Computed values

With r²SCAN, we obtain for the cobalt nickel silicide Co3NiSi8 (space group No. 221) an E_form of -0.42 eV per atom.
Calculations on the calcium gallium nitride Ca5Ga2N4 (space group No. 64) with r²SCAN yield an E_form of -0.93 eV per atom.
Calculations on BaBiO(BO3) (space group No. 33) with r²SCAN yield an E_form of -2.35 eV per atom.
Calculations on the yttrium tungsten nitride YWN2 (space group No. 2) with r2SCANh yield an E_form of -1.04 eV per atom.